Calculated properties

Compound  Space group  Functional  Result
C14H12InN5O8  Aea2  r2SCAN+rVV10  average Bader volume per In atom 12.0 Å3; average Bader volume per C atom 8.6 Å3; average Bader volume per O atom 16.9 Å3; average Bader volume per N atom 12.0 Å3; average Bader volume per H atom 5.6 Å3
C14H10N4O4  P-1  r2SCAN+rVV10  average Bader volume per C atom 9.2 Å3; average Bader volume per H atom 4.8 Å3; average Bader volume per O atom 17.0 Å3; average Bader volume per N atom 18.0 Å3
Pd2Cu2Zn7  Imm2  r2SCAN  average Bader volume per Pd atom 17.9 Å3; average Bader volume per Cu atom 13.1 Å3; average Bader volume per Zn atom 13.0 Å3
ZrSeS2  P21/m  r2SCAN+rVV10  average Bader volume per Zr atom 12.6 Å3; average Bader volume per Se atom 26.2 Å3; average Bader volume per S atom 25.2 Å3